Calculated properties

formula, case, method, remark, initial-state indium 1s core-electron binding energy minus its mean value in the film without defects [eV], "In 1s binding energy shift in the initial-state approximation, relative to the same atom without the defect [eV]"
amorphous In-Ga-Zn oxide (In:Ga:Zn = 4:1:1), "In atom (with a share of the trapped electrons; neighbours O at 2.10, 2.14 and 2.41 Å; nearest metal Zn at 2.80 Å; 1.52 Å from the defect) at an O vacancy (charge 0; the missing O was bonded to 3 In and 2 Zn; nearest metals In at 1.5 Å, In at 2.3 Å, In at 2.4 Å, Zn at 2.4 Å and Zn at 2.5 Å)", r2SCAN, not checked against measurements; a learned potential made the glass; with the core hole its sign may differ, 0.75, 0.76
"indium zinc oxide (amorphous, 1 In per 2 Zn)", "In atom (bonded to 6 O; 2.23 Å from the defect) at an O vacancy with two H 4.3 Å away (charge 0; as two H on metals; the missing O was bonded to 4 In; the metals nearest to the vacant site are In at 2.2 Å, In at 2.7 Å, In at 2.7 Å, In at 2.9 Å and Zn at 3.0 Å)", r2SCAN, not checked against measurements; a learned potential made the glass; includes a lasting rearrangement of the glass; with the core hole its sign may differ, -0.15, -0.42
"indium zinc oxide (amorphous, 1 In per 5 Zn)", "In atom (bonded to 5 O; 3.57 Å from the defect) at an O vacancy (charge +2; the missing O was bonded to 1 In and 3 Zn; nearest metals Zn at 2.0 Å, Zn at 2.2 Å, Zn at 2.5 Å, In at 2.6 Å and In at 3.3 Å)", r2SCAN, "not checked against measurements; a learned potential made the glass; without the cell's charged background, about 0.2 eV higher per unit of positive charge; with the core hole its sign may differ", 0.01, 0.03
a-In–Ga–Zn–O with cation ratio In:Ga:Zn = 1:4:1, "In atom (neighbours O at 2.18, 2.20, 2.21, 2.26 and 2.47 Å; H at 1.78 Å; nearest metal Zn at 3.24 Å; 1.78 Å from the defect) at an O vacancy holding two H (charge 0; as two H on metals; the missing O was bonded to 1 In, 1 Ga and 1 Zn; nearest metals Zn at 2.1 Å, Ga at 2.2 Å, In at 2.6 Å, Ga at 2.8 Å and Zn at 3.1 Å)", r2SCAN, not checked against measurements; a learned potential made the glass; with the core hole its sign may differ, -0.03, -0.32
"indium zinc oxide (amorphous, 2 In per 1 Zn)", "In atom (bonded to 6 O; to 5 O without the defect; 2.83 Å from the defect) at an O vacancy holding one H (charge +1; as H on metal; the missing O was bonded to 4 In; nearest metals In at 1.9 Å, In at 2.4 Å, In at 2.4 Å, In at 2.8 Å and Zn at 3.5 Å)", r2SCAN, "not checked against measurements; a learned potential made the glass; without the cell's charged background, about 0.2 eV higher per unit of positive charge; with the core hole its sign may differ", 0.27, 0.30
amorphous In2O3, "In atom (bonded to 5 O; 3.81 Å from the defect) at an O vacancy (charge +2; the missing O was bonded to 4 In; nearest metals In at 2.4 Å, In at 2.4 Å, In at 2.4 Å, In at 2.5 Å and In at 3.1 Å)", r2SCAN, "not checked against measurements; a learned potential made the glass; without the cell's charged background, about 0.2 eV higher per unit of positive charge; with the core hole its sign may differ", -0.25, 0.17
"indium gallium oxide (amorphous, 1 In per 5 Ga)", "In atom (bonded to 5 O; to 6 O without the defect; 2.55 Å from the defect) at an O vacancy holding two H (charge +2; as one H on metal and a hydroxyl; the missing O was bonded to 1 In and 2 Ga; nearest metals Ga at 1.8 Å, Ga at 1.9 Å, In at 2.5 Å, Ga at 3.2 Å and Ga at 3.6 Å)", r2SCAN, "not checked against measurements; a learned potential made the glass; without the cell's charged background, about 0.2 eV higher per unit of positive charge; with the core hole its sign may differ", 0.28, 0.42
a-In–Ga–Zn–O with cation ratio In:Ga:Zn = 3:1:1, "In atom (bonded to 4 O; to 5 O without the defect; 2.58 Å from the defect) at an O vacancy (charge +2; the missing O was bonded to 4 In; nearest metals In at 2.2 Å, In at 2.6 Å, In at 2.7 Å, In at 3.1 Å and In at 3.6 Å)", r2SCAN, "not checked against measurements; a learned potential made the glass; without the cell's charged background, about 0.2 eV higher per unit of positive charge; with the core hole its sign may differ", 0.53, 0.20
"indium zinc oxide (amorphous, 5 In per 1 Zn)", "In atom (bonded to 6 O; 3.73 Å from the defect) at interstitial H (charge -1; as H on metal; nearest metals In at 1.8 Å, In at 1.9 Å, In at 2.1 Å, Zn at 3.1 Å and In at 3.4 Å)", r2SCAN, "not checked against measurements; a learned potential made the glass; the structure isn't a minimum in HSE06; usually not the lowest form at this charge; without the cell's charged background, about 0.2 eV higher per unit of positive charge; with the core hole its sign may differ", 0.16, 0.01
"indium zinc oxide (amorphous, 1 In per 3 Zn)", "In atom (bonded to 6 O; 4.00 Å from the defect) at an O vacancy holding two H (charge 0; as two H on metals; the missing O was bonded to 3 In and 1 Zn; nearest metals In at 1.7 Å, Zn at 2.3 Å, In at 2.4 Å, In at 2.7 Å and In at 3.6 Å)", r2SCAN, not checked against measurements; a learned potential made the glass; with the core hole its sign may differ, 0.06, -0.08
InGaZnO4 quenched into the amorphous state at 270 K ps⁻¹, "In atom (bonded to 5 O; 3.77 Å from the defect) at an O vacancy with one H 2.3 Å away (charge -1; as H on metal; the missing O was bonded to 2 In and 2 Zn; the metals nearest to the vacant site are Zn at 1.6 Å, In at 1.8 Å, Zn at 1.9 Å, In at 2.3 Å and Ga at 3.4 Å)", r2SCAN, "not checked against measurements; a learned potential made the glass; it may ionize in a larger cell; metals trap two of the electrons, and in HSE06 such forms are almost never as stable as charge +1; without the cell's charged background, about 0.2 eV higher per unit of positive charge; with the core hole its sign may differ", -0.04, -0.06
"indium gallium oxide (amorphous, 1 In per 1 Ga)", "In atom (bonded to 6 O; 2.65 Å from the defect) at an O vacancy holding one H (charge -1; as H on metal; the missing O was bonded to 3 In and 1 Ga; nearest metals Ga at 1.9 Å, In at 2.4 Å, In at 2.6 Å, In at 2.7 Å and In at 3.1 Å)", r2SCAN, "not checked against measurements; a learned potential made the glass; it may ionize in a larger cell; metals trap two of the electrons, and in HSE06 such forms are almost never as stable as charge +1; includes a lasting rearrangement of the glass; without the cell's charged background, about 0.2 eV higher per unit of positive charge; with the core hole its sign may differ", 0.43, 0.32
amorphous In-Zn oxide (In:Zn = 1:1), "In atom (bonded to 5 O; 3.62 Å from the defect) at interstitial H (charge -1; as a hydroxyl; nearest metals Zn at 2.3 Å, Zn at 2.5 Å, In at 2.8 Å, Zn at 3.3 Å and In at 3.3 Å)", r2SCAN, "not checked against measurements; a learned potential made the glass; it may ionize in a larger cell; metals trap two of the electrons, and in HSE06 such forms are almost never as stable as charge +1; without the cell's charged background, about 0.2 eV higher per unit of positive charge; with the core hole its sign may differ", 0.18, -0.13
a-In–Ga–Zn–O with cation ratio In:Ga:Zn = 5:1:6, "In atom (with a share of the trapped electrons; neighbours O at 2.11, 2.12 and 2.20 Å; nearest metal Zn at 3.06 Å; 1.71 Å from the defect) at an O vacancy with one H 2.7 Å away (charge -1; as H on metal; the missing O was bonded to 2 In and 2 Zn; the metals nearest to the vacant site are In at 1.7 Å, Zn at 1.9 Å, In at 2.0 Å, Zn at 2.7 Å and Ga at 3.6 Å)", r2SCAN, "not checked against measurements; a learned potential made the glass; it may ionize in a larger cell; metals trap two of the electrons, and in HSE06 such forms are almost never as stable as charge +1; without the cell's charged background, about 0.2 eV higher per unit of positive charge; with the core hole its sign may differ", -0.17, -0.08
a-In–Ga–Zn–O with cation ratio In:Ga:Zn = 2:1:2, "In atom (bonded to 5 O; 3.74 Å from the defect) at interstitial H (charge -1; as a hydroxyl; nearest metals Zn at 2.4 Å, Zn at 2.5 Å, In at 2.7 Å, In at 2.9 Å and In at 3.0 Å)", r2SCAN, "not checked against measurements; a learned potential made the glass; it may ionize in a larger cell; metals trap two of the electrons, and in HSE06 such forms are almost never as stable as charge +1; includes a lasting rearrangement of the glass; without the cell's charged background, about 0.2 eV higher per unit of positive charge; with the core hole its sign may differ", -0.05, -0.15
"indium gallium oxide (amorphous, 1 In per 2 Ga)", "In atom (neighbours O at 2.08, 2.10, 2.14, 2.17 and 2.34 Å; nearest metal Ga at 2.98 Å; 2.14 Å from the defect) at an O vacancy (charge +2; the missing O was bonded to 2 In and 1 Ga; nearest metals Ga at 2.0 Å, In at 2.1 Å, In at 2.5 Å, In at 3.0 Å and In at 3.2 Å)", r2SCAN, "not checked against measurements; a learned potential made the glass; without the cell's charged background, about 0.2 eV higher per unit of positive charge; with the core hole its sign may differ", 0.69, 0.69